{"compound": "Cu1 Ga1 Ge2 O6", "space_group": "R3", "system": "neutral point defect V_Ge (site 1 of 2), 40-atom host supercell", "method": "DFT-LDA", "mean outward shift of the defect site's first shell of neighbours [Å]": 0.112, "largest shift of a host atom [Å]": 0.750}
{"compound": "BPS2O2", "space_group": "C2", "method": "DFT (PBEsol)", "mean electron mass [electron masses]": 0.60}